First-principles data

| Crystal | Symmetry | Theory | Remark | E_f [eV/atom] | observed |
|---|---|---|---|---|---|
| trigonal HfZr₃Ti₃Mg | P3m1 | r2SCAN | - | 0.09 | - |
| tetragonal AuSn₄ | I4₁/a | HSE06 | doubtful: it includes the strain energy of another functional's geometry | 0.05 | AuSn4 (phase not stated): formation enthalpy -9.25 kcal/mol (298.15 K) |
| Ag2SbAsSe4 | Imma | HSE06 | doubtful: it includes the strain energy of another functional's geometry | -0.12 | - |
| tetragonal Ag₂CdSiTe₄ | I-4 | r2SCAN | - | -0.23 | - |
| monoclinic CdPb₂SnTe₃S | Pm | r2SCAN | - | -0.44 | - |
| tetragonal ZnCd₄Se₅ | I-4 | WC | doubtful: it includes the strain energy of another functional's geometry | -0.58 | - |
| cubic Ni₂CoGe | F-43m | RPA@PBEsol | doubtful: it includes the strain energy of another functional's geometry | -0.09 | - |
| LaPdIn2Si | I4mm | PET-OMat-S (machine-learned potential) | - | -0.63 | - |
| tetragonal Cs₂TiCl₄IBr | I4mm | BEEF-vdW | doubtful: it includes the strain energy of another functional's geometry | -1.85 | - |
| Zr6CoSe2 | P-62m | optPBE-vdW | - | -0.72 | - |
| rhombohedral Ba₄Pd₄Li₃AuZn₄ | R3m | PBEsol | - | -0.42 | - |
| rhombohedral MgZn₆Te₇ | R3m | vdW-DF2 | doubtful: it includes the strain energy of another functional's geometry | -0.49 | - |
| cubic PtTaF₆ | Fm-3m | r2SCAN+rVV10 | - | -2.36 | - |
| CaPt2As | I-42d | PET-MAD-S 1.6 (machine-learned potential) | - | -0.66 | - |
| cubic CdPd₂Zn | Fm-3m | PBEsol | - | -0.44 | - |
| LaCo2Ga | P63/mmc | BEEF-vdW | - | -0.28 | - |